Calculated properties

wolfram (W) in Pm-3n, cubic, substitutional aluminum atom, most favorable crystallographically distinct site
functional: optB86b-vdW on r2SCAN geometries
remark: not checked against measurements
E_sol(Al) vs. bulk Al: 0.15 eV

BPSG with an atomic ratio B:P:Si = 3:2:14 (modeled as Si28B6P4O75), one HCl molecule, at the minimum-energy site of one simulation cell, centre 2.67 Å from the closest atom of the guest-free glass, closest contact H···O = 1.48 Å
functional: r2SCAN on r2SCAN+rVV10 geometries
remark: not checked against measurements; the glass is a bond-switching model; for the intact gas, which may also react with the glass
insertion energy (from the gas phase, negative when bound): -0.33 eV

amorphous SiO2 of low density, one Xe atom, at one cell's lowest site, centred 3.75 Å from the nearest atom of the undisturbed glass, closest contact Xe to O 3.76 Å
functional: PBE0-D3(BJ) on r2SCAN+rVV10 geometries
remark: not checked against measurements; the glass is a bond-switching model
insertion energy (from the gas phase, negative when bound): -0.37 eV

Ru_i in amorphous Ru50Zr50, largest-void insertion with ionic relaxation, mean of the per-site values
functional: RPBE on r2SCAN geometries
remark: not checked against measurements; a learned potential made the glass
insertion energy relative to bulk Ru: -0.06 eV
insertion energy at the transition state of the easiest hop, with respect to bulk Ru: 1.01 eV

MoSi2 in I4/mmm, Au on Si's site
functional: RPBE on r2SCAN geometries
remark: not checked against measurements; may not be converged with the cell's size
solution energy of Au relative to bulk Au and bulk Si: 2.60 eV

zirconium mononitride (ZrN) in Fm-3m, cubic, copper-for-nitrogen substitution
functional: PBEsol on r2SCAN geometries
remark: not checked against measurements
dissolution energy of Cu with bulk Cu and N2 as reference states: 5.83 eV

nickel monoaluminide (NiAl) in Pm-3m, cubic, Ar trapped at a vacancy of Ni, Ar with 8 Al and 6 Ni neighbors, including vacancy formation, chemical potentials from gaseous Ar and pure Ni
functional: r2SCAN+rVV10 on rescaled r2SCAN geometries
remark: not checked against measurements
energy of solution ΔE_sol (ZPE not included): 8.43 eV
energy of dissolution (r2SCAN ZPVE included): 8.46 eV

Cu in Fm-3m, B trapped at a vacancy, B next to 12 Cu, including the vacancy's formation, B taken from B2H6 with release of H2
functional: PBEsol on rescaled r2SCAN geometries
remark: not checked against measurements
energy of solution ΔE_sol (ZPE not included): 1.81 eV
energy of dissolution (r2SCAN ZPVE included): 1.40 eV

Ru2Al3 in I4/mmm, tetragonal, Cl trapped at a vacancy of Al, symmetry-distinct Al site of lowest energy, 4 Cl–Ru and 5 Cl–Al contacts, vacancy creation included, Cl2 gas and elemental Al as reservoirs
functional: r2SCAN meta-GGA
remark: not checked against measurements
energy of solution ΔE_sol (ZPE not included): 2.95 eV
zero-point-corrected energy of solution ΔE_sol: 2.99 eV

Pt_i in amorphous Ta50Si20N30, largest-void insertion with ionic relaxation, mean of the per-site values
functional: PBEsol on r2SCAN geometries
remark: not checked against measurements; a learned potential made the glass; the glass settled further at some sites
insertion energy relative to bulk Pt: -0.45 eV

a-SiN:H ([H] = 20 at.%, cell composition Si44N62H26), one He atom, at the minimum-energy site of one simulation cell, centre 2.69 Å from the closest atom of the guest-free glass, closest contact He···H = 2.69 Å
functional: rev-vdW-DF2 on r2SCAN+rVV10 geometries
remark: not checked against measurements; the glass is a bond-switching model
insertion energy (from the gas phase, negative when bound): -0.06 eV

Sb_i in amorphous Al2O3, in charge state +4, EF = (E_VBM + E_CBM)/2, averaged over the most favourable site per cell
functional: PBEsol on r2SCAN geometries
remark: not checked against measurements; a learned potential made the glass; charge or spin leaves the guest in some cells; an electronic state is unsure
insertion energy relative to bulk Sb: 5.50 eV
solution energy relative to a free Sb atom: 2.40 eV

TiAlN2 in I41/amd, F trapped at a vacancy of Al, F next to 1 Al and 2 Ti and 4 N, one Ti atom moved from its own site to a site of Al, including the vacancy's formation, F taken from F2 gas, removed Al referred to the pure element
functional: RPBE on rescaled r2SCAN geometries
remark: not checked against measurements
energy of solution ΔE_sol (ZPE not included): 1.74 eV
energy of dissolution (r2SCAN ZPVE included): 1.79 eV

cobalt metal (Co) in Fm-3m, cubic, boron interstitial, ferromagnetic, most stable site, B next to 6 Co, B taken from α-rhombohedral B
functional: RPBE
remark: this method missed its lab check on heats of solution
energy of solution ΔE_sol (ZPE not included): 0.32 eV

excess Al atom in BPSG with B:P:Si = 3:2:14, in charge state +2, EF = (E_VBM + E_CBM)/2, averaged over the most favourable site per cell
functional: PBEsol on r2SCAN geometries
remark: not checked against measurements; the glass is a bond-switching model; an electronic state is unsure; charge or spin leaves the guest in some cells
insertion energy relative to bulk Al: 1.29 eV
solution energy relative to a free Al atom: -2.52 eV

nickel monosilicide (NiSi) in Pnma, orthorhombic, molybdenum interstitial
functional: optB86b-vdW on r2SCAN geometries
remark: not checked against measurements; it pushes an atom of Ni off its site
E_sol(Mo) vs. bulk Mo: 2.00 eV